Task: estimate the r²SCAN result for an isolated Te solute atom in W (Im-3m).
Answer: W-site substitutional solution enthalpy of Te 3.07 eV, enthalpy of solution of Te substituting for W at the solubility limit 3.25 eV, misfit volume of substitutional tellurium on the tungsten sublattice 3.4 Å^3 and Te–vacancy binding energy for Te on the W site 1.12 eV